DFT results

Within r²SCAN+rVV10, the (010) surface of ZrTiPd (Amm2) is found to have a work function of 3.95 eV.
Within the study of a defect (r²SCAN, against HSE06's band edges), a V(O) center in SrPdTeO6 (P312) is found to have a mid-gap formation energy of an O vacancy at the oxygen-poor limit of 1.93 eV.
Ti6Ge5 (011) (Ibam) was studied in DFT-PBEsol, where its surface energy equals 1.87 J/m².
Within r²SCAN+rVV10, scheelite-type barium tungstate is found to have a shear modulus of 27 GPa and a Young's modulus of 71 GPa.
A P(Se) center in Sc2GeSe4 (Fd-3m) was studied in r²SCAN+rVV10, against HSE06's band edges, where its defect's acceptor level, above the valence-band top equals 0.17 eV, its defect's deepest level, from the nearer band edge equals 0.17 eV, its peak of the defect's emission equals 0.93 eV and its defect's classical barrier to capture equals 1.48 eV.
CrRhGe (P-62m) was studied in DFT-r2SCAN, where its formation energy equals -0.38 eV per atom.
A V(N)^{×} center in Nb3SiN (Cmcm) was studied in r²SCAN with the RPA's correction, where its energy of a vacancy of N with the RPA's correction equals 2.20 eV.
Within r²SCAN+rVV10, 3R-gallium(II) selenide (0001) is found to have a surface energy of 0.13 J/m².